DFT results

Task: estimate the transition-state theory with Eckart tunneling on PW6B95-D3(BJ)//ωB97X-D3(BJ) result for the gas-phase ligand exchange Al(CH3)2Cl + SiH2I2 → Al(CH3)2I + SiH2ClI (remark: not checked against measurements).
Answer: log10(k∞/cm³ molecule⁻¹ s⁻¹) at 100 °C -20.5, log10(k∞/cm³ molecule⁻¹ s⁻¹) at 200 °C -19.4, log10(k∞/cm³ molecule⁻¹ s⁻¹) at 300 °C -18.7 and log10(k∞/cm³ molecule⁻¹ s⁻¹) at 400 °C -18.1